Calculated properties

Within DFT-r2SCAN, the (001) surface of HfNb2C2 in Immm (ending in C over Nb) is found to have a work function Φ of 3.77 eV.
A Ga-for-Sn substitution neighboring a Ta-for-Sn substitution (GaSn–TaSn) in cassiterite (SnO₂) was studied in DFT-r2SCAN, where its complex binding energy (positive if bound) for (Ga_Sn-Ta_Sn)× from Ga_Sn′ + Ta_Sn• equals 0.53 eV.
A C-for-S substitution neighboring a Re-for-W substitution (CS–ReW) in 2H-WS₂ was studied in DFT-r2SCAN, where its lowest total energy found for defects 3.96 Å apart minus that of the nearest pair in the -1 charge state equals 0.32 eV, its lowest total energy found for defects 4.6 Å apart minus that of the nearest pair in the -1 charge state equals 0.78 eV and its lowest total energy found for defects 5.06 Å apart minus that of the nearest pair in the -1 charge state equals 0.27 eV.
Within DFT-r2SCAN, a V₆Si₅(010) slab in Ibam (terminated by a half-occupied layer of Si over VSi) is found to have a directionally averaged tensile surface stress of 3.2 N/m.
Within DFT-r2SCAN, a post-perovskite MgGeO₃(011) slab in Cmcm (terminated by O over O and O) is found to have an energy of occupied surface states above the valence band maximum of 1.56 eV and a directionally averaged tensile surface stress of -2.4 N/m.
A N-for-O substitution (N_O) in SrVO₅SeF in Pbca (8c site (0.23, 0.04, 0.06)) was studied in r²SCAN with HSE06 band edges (remark: further charges may be stable), where its charge-state transition level (3+/+) referenced to the VBM equals 0.96 eV, its charge-state transition level (3+/+) under the CBM equals 3.53 eV, its charge-state transition level (+/0) referenced to the VBM equals 1.99 eV, its charge-state transition level (+/0) under the CBM equals 2.50 eV, its charge-state transition level (0/-) referenced to the VBM equals 2.17 eV and its charge-state transition level (0/-) under the CBM equals 2.32 eV.
Within DFT-r2SCAN, a Mo₃P(100) slab in I-42m (terminated by Mo over P (out of Mo₂P), 2 Mo (out of Mo₂P) and 2 Mo) is found to have a directionally averaged tensile surface stress of 0.4 N/m.
C₆H₁₈CoHgN₄Sb₂Se₅ in P-1 was studied in r²SCAN+rVV10, where its 1L electron affinity equals 2.14 eV, its vertical distance between the top and bottom atoms of a layer equals 13.02 Å, its interlayer distance in the bulk crystal equals 11.59 Å and its shortest interlayer contact equals 2.52 Å.
Within DFT-r2SCAN, an alpha-Co₂Si(100) slab (terminated by Co over Co and Si) is found to have an outward relaxation of surface Co atoms relative to the slab center of -0.22 Å.
Within r²SCAN with HSE06 band edges, Mg on the Cd site (MgCd) in CdHgMg₂S₄ in I-42m (remark: further charges may be stable) is found to have a charge-state transition level (2+/0) referenced to the VBM of 0.05 eV and a charge-state transition level (2+/0) under the CBM of 2.54 eV.
A neutral P monovacancy (VP) in Ni₁₂Hf₂P₇ in P-6 (Wyckoff position 1e (2/3, 1/3, 0), P-rich conditions) was studied in DFT-r2SCAN, where its ΔEf without atomic relaxation equals 2.15 eV and its total magnetic moment change ΔM equals 0.0 μ_B.
Within DFT-HSE06, a B-for-Al substitution neighboring a Zr-for-Al substitution (BAl–ZrAl) in AlN (remark: some electrons of B_Al–Zr_Al(-2) may be the host's own; shallow levels aren't counted) is found to have a lowest stable charge state of -2 e.